Simulation summary

Ba2OsInO6 (space group Fm-3m), neutral In vacancy, 40-atom cell, from the pure elements by PBEsol (remark: not the ground state; doubtful) → formation energy 1.85 eV
Ga₄AlNP₄ (space group Cm, #8) by r2SCAN → calculated band gap 0.58 eV
In₂Ti₄Hf₂C (space group I4/mmm, #139) by r²SCAN+SOC → density of states within about 0.4 eV of the Fermi level 0.915 states/eV per atom
LaSrBaO₃ (space group C2/c, #15) by r²SCAN+rVV10 (remark: doubtful: it includes the strain energy of another functional's geometry) → formation energy -3.02 eV per atom
Ag₂RhSr₄, (110) surface slab, approximately 13 Å thick, indexed in the ordered unit cell, with Ba on the outermost Sr sites by BEEF-vdW → density of states within about 0.2 eV of the Fermi level 0.694 states/eV per atom
Hf2NbC3 (space group P-3m1) by PBEsol → density of states within about 0.4 eV of the Fermi level 0.253 states/eV per atom
B₆P₃AsSb₂ (space group Cm, #8), neutral As interstitial, 36-atom cell, chemical potentials of the pure elements by PBEsol → formation energy 5.94 eV
Al₂O₃ (space group P6₃/mmc, #194), neutral Al vacancy (5-fold site), 40 atoms per supercell by r2SCAN → mean outward shift of the defect site's first shell of neighbours 0.041 Å, largest shift of a host atom 0.146 Å